DFT results

| formula | space group | system | method | remark | net spin moment [μB/atom] |
|---|---|---|---|---|---|
| (100) NiCuO2 surface | C2/m | 7.2 Å film | HSE06 hybrid DFT | doubtful | 0.25 |
| Cr2W | - | (001) thin film, about 13 Å thick | r2SCAN+SOC | doubtful | 0.48 |
| Ag8Cr | I4/mmm | - | HSE06 hybrid DFT | - | 0.51 |
| σ-Ni2P2O7 | - | - | DFT (PBEsol) | not the ground state | 0.36 |
| TiErSi | P4/nmm | - | mBEEF | - | 1.15 |
| VTlF2 | R-3m | (11-20) surface, 4.9 Å film | HSE06 hybrid DFT | - | 0.75 |
| (0001) NiRh4 surface | R-3m | 10.7 Å film | WC | - | 0.21 |
| LuFeNO | P4/mmm | - | DFT (PBEsol) | - | 0.94 |
| TiCl2I | Cmcm | - | HSE06+D3(BJ) | doubtful: the cell's symmetry or starting geometry may have kept it from a lower structure | 0.06 |
| Ru2USi2 | I4/mmm | - | PBEsol+SOC | not the ground state | 0.25 |
| MnTiS4 | C2/m | - | r2SCAN meta-GGA | - | 0.50 |
| Pt2Ag6Mn | Immm | - | DFT (PBEsol) | - | 0.50 |
| MnCo | Pm-3m | - | revTPSS | - | 2.03 |
| PbSnInFe3 | Amm2 | - | DFT (PBEsol) | - | 0.92 |
| Ni4PtCo2Mn | P-4m2 | - | DFT (PBEsol) | - | 1.07 |
| LaFe2AlO6 | Imm2 | (100) surface, 5.6 Å film | DFT (PBEsol) | - | 0.65 |
| Pt6Fe | Immm | - | DFT (PBEsol) | - | 0.55 |
| VHf2S4Te2 | C2/m | 2D sheet, 2 layers | rVV10 | - | 0.17 |
| (11-20) Ni4Co3Fe surface | R3m | 3.7 Å film | r2SCAN meta-GGA | - | 1.53 |
| (001) VSiO3 surface | C2/c | 7.4 Å film | r2SCAN meta-GGA | not the ground state | 0.47 |
| (10-10) CuNi3Co3 surface | P63/m | 11.3 Å film | r2SCAN+rVV10 | - | 1.14 |
| Cu3MnTe4 | P-43m | - | HSE06 hybrid DFT | - | 0.32 |
| (101) Co3Fe2Mn surface | P4/mmm | 10.7 Å film | HSE06 hybrid DFT | - | 2.55 |
| CoRh2Mo | Pmm2 | - | HSE06 hybrid DFT | - | 0.37 |
| Ti2CoSe4 | - | (110) thin film, about 10 Å thick, with S for the outermost Se | optPBE-vdW | - | 0.14 |
| IrFe3 | Pmmn | - | WC | - | 0.00 |
| Sn2IrMn2Sc3Ge | Pm | - | N12 | - | 0.56 |
| CeCrS3 | Pnma | (010) surface, 3.7 Å film | DFT (PBEsol) | doubtful | 0.60 |
| PdNiPt2Fe8 | C2/m | - | r2SCAN meta-GGA | - | 2.07 |
| (001) Cr2CoSe4 surface | C2/m | 16.3 Å film | r2SCAN meta-GGA | - | 1.02 |
| V2AgO6 | P-1 | (100) surface, 13.8 Å film | PBEsol+U | - | 0.08 |
| TiCsSe2 | C2/c | - | DFT-LDA | - | 0.25 |